Calculated properties

| compound | space group | system | method | remark | result |
|---|---|---|---|---|---|
| (2×1)-reconstructed Si(100) surface with each dimer atom capped by a single Cl | - | etch step (*Ge)2(*GeCl)SiCl + Cl2(g) → (*Ge)(*GeCl)SiCl2 + *GeCl (Cl2 breaking the Si-Ge back bond; Ge in place of three of the site's Si neighbours), in-plane cell area of 1.18 nm² | HSE06-D3(BJ)//r²SCAN+rVV10 | its k-points omit Γ, so the gap may be too wide | calculated thin-slab bandgap (before the etch step, surface states included) 1.95 eV; vacuum-referenced highest occupied eigenvalue of the slab prior to the step -6.55 eV; lowest unoccupied orbital energy of the initial slab on the absolute vacuum scale -4.60 eV; calculated HOMO–LUMO gap of the thin slab after the step (including surface states, any gaseous product removed) 2.03 eV; slab HOMO energy vs. vacuum after reaction, with any gas-phase product removed -6.59 eV; slab LUMO energy vs. vacuum after reaction, with any gas-phase product removed -4.56 eV |
| bare Pt(111) substrate | - | ordered monolayer of the carboxylic acid C12H24O3 (R-COOH → RCOO* + ½ H2, R = 11-hydroxyundecyl) | optB88-vdW on rev-vdW-DF2 geometries | this kind of calculation missed its lab check | packing density with the lowest energy per molecule among 3.75, 4.28 and 5 4.28 molecules/nm² |
| alpha-quartz SiO2 | P3221 | Hf on Si's site next to Sn on Si's site, charge -1, spin 1/2, about C1 symmetry, nucleus: O with 1 Si at 1.59 Å and 1 Sn at 1.99 Å, 1.99 Å from the atom with the most spin | r²SCAN on HSE06 geometries | a lower, rearranged state exists; in a test radical the isotropic part was over 25% off the all-electron value | ¹⁷O isotropic hyperfine coupling constant -51.8 MHz; ¹⁷O anisotropic HFCC A_aniso (A∥ = A_iso + 2A_aniso) -9.61 MHz |
| surface dissociation step C2H4* + * → CH2CH* + H* on Hf/N-terminated HfN(100) | - | - | rev-vdW-DF2 | not checked against measurements | reaction energy with each species adsorbed separately 0.26 eV |
| second transition state in the aqueous cleavage of the Ti-N bond of Ti(OH)3-NHTi(OH)3 (a cluster model of the oxidised surface of a nitride of Ti) by Cl⁻ | - | 3 further explicit waters, etchant at 1 mol/L, a path on which the metal first binds the new group; at this point: Ti-N breaks | B3LYP-D4/C-PCM | - | Ti–N distance to the leaving group 3.021 angstrom; imaginary frequency (absolute value) 100 cm^-1 |
| GaN (gallium(III) nitride) | - | vacant N site complexed with an As atom occupying a N lattice site (Va_N–As_N), M_tot = 1 μ_B at q = 0, M_tot = 0 μ_B at q = -1 | HISS | this method missed its lab check | E(0/-1) - E_VBM 3.24 eV; E_CBM - E(0/-1) 0.82 eV |
| gaseous Se(NEtMe)2 | - | name: bis(ethylmethylamido)selenium | G0W0@ωB97X-D3(BJ)//ωB97X-D3(BJ) | - | IE of occupied level 1, numbered from the top with degenerate levels merged 8.2 eV; IE of occupied level 2, numbered from the top with degenerate levels merged 8.4 eV; IE of occupied level 3, numbered from the top with degenerate levels merged 9.4 eV; IE of occupied level 4, numbered from the top with degenerate levels merged 11.2 eV; IE of occupied level 5, numbered from the top with degenerate levels merged 12.3 eV; IE of occupied level 6, numbered from the top with degenerate levels merged 12.6 eV |
| pair of Mo(110) electrodes separated by amorphous Al2O3 | - | mean line of the regular Al atoms 3 to 5.5 Å from the metal in the amorphous Al2O3 in a stack | r²SCAN ΔSCF | one small model of the interface; the stack has a lower, rebuilt form; the oxide's binding energies are probably too high | Fermi-level-referenced Al 2p binding energy (calibrated with one measured line) 75.29 eV |
| 2H-molybdenum diselenide | P6_3/mmc | Ag atom occupying a Mo lattice site (Ag_Mo) | DD-RSH-CAM | less sure for a partly filled d or f shell; a charge may not be stable | E(-1/-2) - E_VBM 1.10 eV; E_CBM - E(-1/-2) 0.28 eV |
| the aqueous cleavage of the Sc-O bond of Sc(OH)F(H2O)-OSc(OH)2(H2O) (a cluster model of Sc2O3) by HF | - | 3 further explicit waters, etchant at 1 mol/L, a path on which the metal first binds the new group | ωB97M-V/C-PCM//B3LYP-D4 | this method missed its lab check; includes the metal's uptake of water; the metal may hold too few waters; forms with a further bridge, which can be much lower, were left out | Gibbs energy change ΔG for forming the prereaction complex from the separated reactants at 25 °C -117.8 kJ/mol; ΔG‡(TS1) vs. separated reactants (Sc–F formation, 25 °C) -98.0 kJ/mol; G(intermediate) − G(separated reactants) at 25 °C (bond intact, new non-aqua ligand on the metal) -169.9 kJ/mol; G_rel(TS2) at 25 °C (Sc–O bond rupture, isolated reactants = 0) -116.5 kJ/mol; Gibbs energy ΔG of the post-reactive complex relative to the reactants at infinite separation (25 °C) -137.0 kJ/mol |
| TS3 of the aqueous SiF3-NHSiH3 + H3PO4 reaction (Si–N cleavage, cluster model of SiN_x) | - | 1 further explicit water, etchant at 1 mol/L, associative path; at this point: Si-O forms | ωB97M-V/SMD//B3LYP-D4 | - | WBI of the Si–N bond to the leaving group 0.47; intrinsic atomic orbital (IAO) charge on the Si center 2.01 e; intrinsic atomic orbital (IAO) charge of the departing nitrogen -0.94 e; WBI(Si–O, forming) 0.05 |
| gaseous SeH(NHtBu) | - | name: (tert-butylamido)hydridoselenium | ωB97X-D3(BJ) | - | E_ZPE 4.012 eV |
| non-crystalline In–Ga–Zn oxide with [In]:[Ga]:[Zn] = 2:3:1 | - | Ga atom (neighbours O at 1.83, 1.90, 1.91 and 1.94 Å; H at 1.74 Å; nearest metal In at 3.08 Å; 1.74 Å from the defect) at an O vacancy holding one H (charge +1; as H on metal; the missing O was bonded to 2 In and 2 Ga; nearest metals In at 2.1 Å, Ga at 2.2 Å, Ga at 2.4 Å, In at 2.5 Å and Zn at 2.9 Å) | LAK on r²SCAN geometries | such values missed their lab check; a learned potential made the glass | ⁷¹Ga quadrupolar coupling constant C_Q 22.8 MHz; quadrupolar asymmetry 0.24 |
| α-Al2O3(0001) (hydroxylated, bridging OH: 15.3 nm⁻²) | - | band of the rock of CH3 bonded to N (the 3rd highest in wavenumber of 3 such; 2 modes per cell) at the reacting site before the step O-H* + O-SiMe2(NMe2)* → (O)2SiMe2* + HNMe2 (earlier: SiMe2(NMe2)2 binds at O-H and loses NMe2 as HNMe2), simulation cell of 1.4 nm² | r²SCAN+rVV10 | - | relative contribution of the named vibration to the band 76 % |
| non-crystalline In–Ga–Zn oxide with [In]:[Ga]:[Zn] = 1:3:2 | - | O atom (bonded to 1 In, 1 Ga and 1 Zn; 2.93 Å from the defect) at an O vacancy holding one H (charge +1; as H on metal; the missing O was bonded to 2 In, 1 Ga and 1 Zn; nearest metals In at 2.0 Å, Zn at 2.1 Å, In at 2.4 Å, Ga at 3.0 Å and Ga at 3.3 Å) | DFT-r2SCAN | such values missed their lab check; a learned potential made the glass | NQCC C_Q for ¹⁷O 2.96 MHz; quadrupolar asymmetry 0.45 |
| amorphous In2O3 | - | In atom (bonded to 6 O; 3.88 Å from the defect) at interstitial H (charge -1; as a hydroxyl; nearest metals In at 2.6 Å, In at 2.7 Å, In at 2.8 Å, In at 2.8 Å and In at 2.9 Å) | DFT-r2SCAN | such values missed their lab check, which had only other elements; a learned potential made the glass; metals trap two of the electrons, and in HSE06 such forms are almost never as stable as charge +1; includes a lasting rearrangement of the glass | nuclear quadrupole interaction constant C_Q(¹¹⁵In) 100 MHz; quadrupolar asymmetry 0.45 |
| AlN (aluminum nitride) | - | Si atom occupying an Al lattice site complexed with a Sc atom occupying an Al lattice site (Si_Al–Sc_Al), charge -1, atom: N with 1 Si at 1.78 Å, 2 Al at 1.84 to 1.85 Å and 1 Sc at 2.14 Å, 1.8 Å from the defect | HSE06 ΔSCF on r²SCAN geometries | such values missed their lab check | N 1s binding energy shift with respect to the pristine bulk -0.92 eV |
| the reaction Cu(CH3CH(CH2)CH3)* + H* → Cu* + CH3CH(CH3)CH3* on Al/Cu-terminated η2-CuAl(001) (axes b < c < a) | - | - | optB88-vdW//rev-vdW-DF2 | this method puts whole depositions too far uphill | reaction energy with each species adsorbed separately 0.04 eV |
| reaction O2* → 2 O* on ZrSi2(021) | - | - | non-spin-polarized r²SCAN+rVV10//rev-vdW-DF2 | the same calculation in rev-vdW-DF2 missed its lab check; these minima needn't be the lowest | activation barrier of the forward step, referenced to the local minimum just before the saddle point 0.104 eV; barrier of the reverse reaction from the nearest minimum on the product side of the transition state 5.011 eV |
| InP(110) surface carrying 4.1 adsorbed oxygen atoms per nm², with no adsorbates beforehand | - | cell area 1.47 nm² | rev-vdW-DF2//r²SCAN+rVV10 | a rebuilt layer, which a real surface needn't reach; r2SCAN+rVV10 missed its lab check on level shifts | ΔV_vac relative to the unmodified surface, referenced to the bulk-like potential in the slab interior -0.01 eV |
| H interstitial in amorphous In-Sn-Zn-O (In:Sn:Zn = 1:1:1) | - | - | HSE06 (relaxed in HSE06) | a learned potential made the glass; not checked against measurements; the RPA puts such levels lower in energy | SD over sites of the (+1/-1) CTL (hydridic H only at q = -1) 0.25 eV |
| gaseous Pb(OH)2 | - | name: dihydroxolead | G0W0@ωB97X-D3(BJ)//ωB97X-D3(BJ) | - | IE of occupied level 1, numbered from the top with degenerate levels merged 10.1 eV |
| isolated C adatom on Rh(100) | - | - | DFT-PBEsol | not checked against measurements | adsorption energy referenced to the isolated gas-phase atom (negative if bound) -8.840 eV |
| Hf–Hg pair (neutral atoms, isolated) | - | lowest-energy spin-unrestricted solution found | scalar-relativistic r²SCAN | - | number of spin-up minus spin-down electrons with the atoms 2.8 Å apart 2 |